Simulation summary

We ran PBEsol on r2SCAN geometries on an extra Ag atom in amorphous Hf41Si11N48 (relaxed from the largest voids, mean over sites) (remark: not checked against measurements; a learned potential made the glass) and found that its formation energy in the Ag-rich limit (bulk Ag reference) is 0.79 eV.
We ran r2SCAN on r2SCAN+rVV10 geometries on one Ne atom in glassy HfSiO4 (guest in the most stable position of one cell, its centre 2.7 Å from the nearest atom of the empty glass, nearest guest–host pair Ne–O at 2.73 Å) (remark: not checked against measurements; a learned potential made the glass) and found that its solution energy E_sol (gas-phase reference, negative = bound) is -0.02 eV.